Calculated properties

orthorhombic NiCuRu2 (Pmm2, no. 25); PBEsol; polycrystalline Poisson's ratio ν (Hill average) 0.290; polycrystalline longitudinal elastic wave velocity v_l 6.260 km s⁻¹; transverse elastic wave velocity in the polycrystal 3.403 km s⁻¹; elastic-constant Debye temperature T_D 490.3 K
Rb2CaZnF6 (Fm-3m); PBEsol; polycrystalline Poisson's ratio ν (Hill average) 0.297; polycrystalline longitudinal elastic wave velocity v_l 5.036 km s⁻¹; transverse elastic wave velocity in the polycrystal 2.707 km s⁻¹; elastic-constant Debye temperature T_D 360.6 K